In<sub>2</sub>O<sub>3</sub> in non-crystalline form, reaction In-O + H2S → In-SH + H-O of one molecule with one In-O bond, at one 2.32 Å bond picked for a low product, with the attacked In bonded to 5 O, and the leaving O to 4 In at angles of 90°, 105° and 135° to the bond, in the product
functional: r²SCAN+rVV10
remark: a learned potential made the glass; other bonds change too; the molecule falls apart with no barrier
In···O separation of the attacked centre and the leaving atom: 3.73 Å
distance from the molecule-derived S to the attacked In site: 2.54 Å
S–H distance (S from the molecule, H the transferred atom): 2.65 Å
O(leaving)–H(transferred) distance: 1.00 Å